With HSE06 (relaxed in HSE06), we obtain for oxygen vacancy (V_O) in amorphous InGaZnO$_4$ quenched at 3 K/ps (Fermi level at the conduction band minimum, against ½O2) (remark: a learned potential made the glass; not checked against measurements; some of its traps are shallow in r2SCAN, and may ionise in a larger cell) a σ(E$_f$) over sites, q = 0 of 0.41 eV.